Simulation summary

Task: estimate the LAK result for Hf2CAl (Imm2).
Answer: density of states N(E) averaged over approximately EF ± 0.2 eV 0.546 states/eV per atom and mean magnitude of the group velocity on the Fermi surface 3.079 10⁵ m/s

Q: What does GFN1-xTB (tight binding) give for Si2CGe (Cm) (-1.2% uniaxial strain along [100])?
A: The volume per atom is 16 Å³ per atom.

Q: What does HSE06@PBE give for HfSi2N4 (Pm) (on the lattice of GeSi2N4)?
A: The calculated bandgap energy is 3.4 eV.

Q: What does PBE+U give for Cr4Cu3O8 (P-1)?
A: The net magnetization is 0.3 μ_B/atom.

Q: What does r²SCAN give for Hf2TiO6 (Immm)?
A: The density ρ is 9.073 g/cm^3, the average distance from each atom to its closest neighbor is 2.120 Å, the cell length a is 3.523 Å, the cell length b is 4.962 Å, the lattice parameter c is 10.49 Å and the mean bond length between the Ti site and its 8 nearest neighbours is 2.117 Å.

Q: What does MACE-MPA-0+D3(BJ) (machine-learned potential) give for MgHg2BeS4 (P3m1)?
A: The bulk modulus K is 61 GPa.

Q: What does PBE+D3(BJ) give for PdNb2S3Se3 (Cm) (-0.8% uniaxial strain along [010])?
A: The volume per atom is 20 Å³ per atom.

Q: What does BLYP give for GeSi2O6 (C222) (at 4 GPa)?
A: The average electron effective mass is 0.67 m_0.

Q: What does Stillinger-Weber (force field) give for a two-dimensional structure of MoSSe (+1% uniaxial strain in its plane, at right angles to a shortest lattice vector)?
A: The strain energy Es is 0.887 meV/atom and the in-plane uniaxial stress (+ tensile, − compressive) is 0.951 N/m.

Q: What does PBE give for Ti2V2Si3Pd (Pm)?
A: The density ρ is 5.458 g/cm^3, the average distance from each atom to its closest neighbor is 2.473 Å, the cell length a is 5.139 Å, the cell length b is 3.625 Å, the lattice parameter c is 6.350 Å and the cell angle beta (conventional cell) is 93.25 °.

Task: estimate the PBE result for CoFe (R-3m).
Answer: density of states N(E) averaged over approximately EF ± 0.2 eV 1.225 states/eV per atom, mean magnitude of the group velocity on the Fermi surface 2.763 10⁵ m/s, DOS spin polarization near EF -31.91 % and maximum site-projected spin moment 2.384 μ_B
In the lab, Fe0.5Co0.5 (B2, Pm-3m) shows an ordered moment of 3 μB (for Fe, ordered alloy, approximate value, polarised neutron diffraction).

Q: What does rev-vdW-DF2 give for molybdenum disulphide (MoS2) (Pa-3) (at 1.5 GPa)?
A: The cell length a is 5.896 Å, the density ρ is 5.186 g/cm^3 and the average distance from each atom to its closest neighbor is 2.426 Å.
When MoS2 (molybdenite, P63/mmc) at ambient pressure is measured, the density is 4.998 g/cm³ (299 K).